PBEsol+D3(BJ) predicts that a freestanding sheet of InSiTeS2 (remark: doubtful: it includes the strain energy of another functional's geometry) has an energy of mixing from InSiTe3 and InSiS3 as such sheets of 9.552 meV/atom.

r²SCAN predicts that the Ti-V-Fe compound Ti4VFe5 (P4/mmm, #123) (remark: doubtful) has a lattice constant a of 2.992 Å, a lattice constant c of 14.91 Å, a density of 6.488 g/cm³, a mean distance to the nearest neighbour of 2.570 Å and a shortest distance between two atoms of 2.545 Å.

HISS predicts that H2P2ZrO6 (P-3, #147) has a mean electron effective mass of 1.09 m_e.

GW (G₀W₀@PBEsol) gives a freestanding sheet of ilmenite-type SnTiO3 (1 ML) a calculated smallest direct gap of 5.100 eV.

r²SCAN gives the Y-Pt-Bi compound Y2Pt2Bi (P4/mbm, #127) (remark: doubtful) a density of states within about 0.2 eV of the Fermi level of 0.391 states/eV per atom.

HSE06 gives a (10-10) slab of Sc2S (scandium sulfide) (P6_3/mmc, #194) (d_slab = 11.9 Å) a calculated band gap of 0.0 eV.

r²SCAN gives a neutral Mn antisite on the W site in Mn2FeWO6 (manganese iron tungsten oxide) (R3, #146) (periodic cell with 40 atoms) a density of states within about 0.4 eV of the Fermi level of 0.219 states/eV per atom, a spin polarisation near the Fermi level of -74.20 %, a net spin moment of the cell of 21 μB and a largest spin moment on one atom of 4.267 μB.

LDA predicts that HgS (C2) has a calculated band gap of 1.1 eV. As measured, HgS (trigonal) has a band gap of 2.0 eV (approximate value).

HSE06 predicts that a (110) slab of Ca-In-Bi compound Ca2In2Bi3 (C2/m, #12) (d_slab = 8.7 Å) (remark: doubtful: it includes the strain energy of another functional's geometry) has a surface energy of 0.5 J/m2.

PET-OMAD-S (machine-learned potential) predicts that the Hf-Ru-Ga compound Hf3Ru2Ga (P4/mmm, #123) has a shear modulus (Hill average) of 60.60 GPa, a Young's modulus (Hill average) of 161.7 GPa, an elastic constant C11 of 235.2 GPa, an elastic constant C12 of 144.8 GPa, an elastic constant C13 of 123.5 GPa and an elastic constant C33 of 212.0 GPa.

HISS+SOC predicts that HfZrRuRh (F-43m) has a density of states within about 0.2 eV of the Fermi level of 0.642 states/eV per atom.

SCAN+rVV10 predicts that Hg replacing Zn in MgCdZn2O4 (magnesium cadmium zinc oxide) (Pmm2, #25) (1 of 8 replaced) (remark: doubtful: it includes the strain energy of another functional's geometry) has a substitution energy of 2.9 eV.

r²SCAN predicts that TiWPt2Si4 (titanium tungsten platinum silicide) (P4/mmm, #123) has a lattice constant a of 4.134 Å and a lattice constant c of 6.543 Å.

HSEsol predicts that a neutral Ni-site vacancy in SrNi2Si2N (I4/mmm, #139) (periodic cell with 30 atoms) has a density of states within about 0.4 eV of the Fermi level of 0.236 states/eV per atom.

MS1 gives Ba2Pb2HfZr3O12 (P-4m2, #115) a mean electron effective mass of 0.37 m_e.

r²SCAN gives MgCu2Zn10 (P-1) a lattice constant a of 5.020 Å, a lattice constant b of 6.531 Å and a lattice constant c of 6.674 Å.

HSEsol predicts that a (100) slab of SrCoSi (strontium cobalt silicide) (P4/nmm, #129) (d_slab = 5.8 Å) has a work function of 2.6 eV.

GGA-PBEsol predicts that YScAuAg (P4mm) has an elastic constant C13 of 76.35 GPa, an elastic constant C33 of 136.0 GPa, an elastic constant C44 of 39.70 GPa, a Poisson's ratio (Hill average) of 0.329, a longitudinal speed of sound in a polycrystal of 4.025 km/s and a transverse speed of sound in a polycrystal of 2.033 km/s.

GGA-PBEsol gives Cs5HF4(110) (I4/m, #87) (d_slab = 13.4 Å) an electron affinity of 0.6 eV.

TM gives a (110) slab of Mo-Rh-Zn compound MoRh2Zn (P4/mmm, #123) (d_slab = 5.9 Å) a density of states within about 0.2 eV of the Fermi level of 1.066 states/eV per atom.

DD-PBE0 gives CrAlF6 (chromium aluminum fluoride) (R-3, #148) a calculated widest gap near the Fermi level of 8.961 eV, a calculated gap between filled and empty levels of 8.961 eV and a largest spin moment on one atom of 2.874 μB.

rev-vdW-DF2 gives a neutral Ir-site vacancy in IrGe2 (iridium germanide) (Fm-3m, #225) (periodic cell with 24 atoms) a density of states within about 0.4 eV of the Fermi level of 0.485 states/eV per atom.

HSEsol predicts that Pb replacing Ti in CaTi2O4 (calcium titanium oxide) (Cmcm, #63) (1 of 12 replaced) (remark: doubtful: the cell isn't fully relaxed) has a density of states within about 0.4 eV of the Fermi level of 0.064 states/eV per atom.

GGA-PBEsol predicts that Ti substituting for Zr (site 1 of 3) in HfZr3Sn2N2 (P3m1) (1 in 12) (remark: doubtful) has a density of states within about 0.4 eV of the Fermi level of 0.484 states/eV per atom.